Computed values

RhIn15Ga16Sb32 [C2, no. 5] by mBJ => theoretical mBJ band gap 0.20 eV